DFT results

| Compound | Case | Theory | Remark | Initial-state As 3d core-level binding-energy shift relative to the perfect crystal, averaged over 2 atoms 3.0 Å from the defect center [eV] | ΔEB(As 3d) w.r.t. perfect bulk (initial-state approx., 1 atom, 3.1 Å from defect center) [eV] | Initial-state As 3d core-level binding-energy shift relative to the perfect crystal, averaged over 2 atoms 5.0 Å from the defect center [eV] | ΔEB(As 3d) w.r.t. perfect bulk (initial-state approx., 1 atom, 5.1 Å from defect center) [eV] |
|---|---|---|---|---|---|---|---|
| cubic gallium arsenide | As-site Si complexed with Ga-site Zn, in the q = 0 charge state | r²SCAN | such values missed their lab check; one k-point can split like atoms by about 0.3 eV | -0.19 | -0.26 | 0.04 | -0.01 |